Simulation summary

Formula & Case & Functional & Remark & Surface-normal component of the infrared intensity per cell [km/mol] \\
\hline
amorphous SiO$_{2}$ with 4.1 OH/nm² & band of the skeletal bend at CH bonded to two C and Hf (mixed with the skeletal bend at Hf bonded to five C, N and two O; bend of CH bonded to two C and Hf; 2 modes per cell) at the reacting site before the step O-H* + (O)2Hf(C5H5)(NMe2)* → (O)3Hf(C5H5)* + HNMe2 (earlier: HfCp(NMe2)3 binds at O-H and loses NMe2 as HNMe2, then the grafted group loses NMe2 as HNMe2 to another O-H), 1.5 nm² cell & DFT-PBEsol & not checked against measurements; one small patch, and a learned potential made the glass & 0.4 \\